At the DFT (PBEsol) level, the 180° domain wall on (010) in polar orthorhombic (Pca21) ZrO2 (with the tetragonal pattern kept and the polar layers in register, at -2% biaxial strain across the polar axis) (remark: not checked against measurements) shows a change in polarization across the wall (with oxygen staying in its cation tetrahedron) of 122.0 μC/cm².
At the r2SCAN+rVV10 level, the (10-10)-oriented 180° wall in LiTaO$_{3}$ (R3c) (X wall, +2% biaxial strain perpendicular to the polar axis) (remark: not checked against measurements) shows a change in polarization across the wall of 112.9 μC/cm², an expansion across the wall of 1 pm and a largest Bloch-like polar displacement in the wall of 0.000 Å.
According to r2SCAN+rVV10, the 180° domain wall on (110) in polar orthorhombic (Pca21) Hf0.5Zr0.5O2 (a twin that exchanges a and b, by the operation (b,-a,-c), cations ordered in planes that alternate along c) (remark: not checked against measurements) has a change in polarization across the wall (with oxygen staying in its cation tetrahedron) of 107.8 μC/cm² and an expansion across the wall of 8 pm.
At the r2SCAN+rVV10 level, the (10-10)-plane 180° domain wall of wz-CuI (IDB* zigzag inversion domain boundary, -3% biaxial strain perpendicular to the c axis) (remark: not checked against measurements) shows a change in polarization across the wall of 58.5 μC/cm².
At the r2SCAN+rVV10 level, the (21-30)-plane 180° domain wall of wz-CuBr (an IDB* broken by a kink at every 2.5 cells, which steps forward by shifting these kinks along) (remark: not checked against measurements) shows a change in polarization across the wall of 60.5 μC/cm².
According to DFT (PBEsol), the (31-40)-plane 180° domain wall of wz-AgI (an IDB* broken by a kink at every 3.5 cells, which steps forward by shifting these kinks along) (remark: not checked against measurements) has a change in polarization across the wall of 44.3 μC/cm².